Crystal & Functional & Remark & Result \\
\hline
lone Mg adatom on bare wurtzite ZnO(10-10) & transition-state theory on PBEsol with r²SCAN+rVV10's prefactor & the same calculation in r2SCAN+rVV10 missed its lab check on barriers; the adatom is metastable, as it's lower once it enters or rearranges the surface & k$_{hop}$ per path along the easiest direction (T = 25 °C) 6.5e+07 s⁻¹; k$_{hop}$ per path along the easiest direction (T = 100 °C) 6.4e+08 s⁻¹; k$_{hop}$ per path along the easiest direction (T = 250 °C) 8.7e+09 s⁻¹; k$_{hop}$ per path along the easiest direction (T = 400 °C) 3.7e+10 s⁻¹ \\
single molybdenum adatom on Al(111) whose surface layer is a quarter Zr & transition-state theory on RPBE with r²SCAN+rVV10's prefactor & not checked against measurements; a lower route may have been missed; the adatom is metastable, as it's lower once it enters or rearranges the surface; functionals disagree on its spin; the added element's arrangement is assumed; only a scale, as the barrier is under 3 kT & k$_{hop}$ per path along the easiest direction (T = 400 °C) 1.6e+11 s⁻¹ \\